Computed values

SOGGA run on hexagonal barium nickel trioxide (#186), tantalum dopant on a nickel site, 1 in 6 finished: computed maximum bandgap in the neighbourhood of the Fermi energy = 0.778 eV, computed ε(lowest unoccupied) − ε(highest occupied) = 0.000 eV
HSE03 run on orthorhombic Mg₅In (#38), (100) surface plane, 9.7 Å film finished: vacuum work function = 3.54 eV